First-principles data

Ni$_3$HgXeO$_8$ in R$\bar{3}$m, start: HSE06 by G0W0 from HSE06 → bandgap from single-shot GW on top of HSE06 3.48 eV, smallest direct QP gap between same-spin bands from one-shot GW on HSE06 3.49 eV, exchange splitting of the conduction band minimum from G0W0 on top of HSE06 0.00 eV, VBM spin splitting (G0W0, HSE06 starting point) 0.00 eV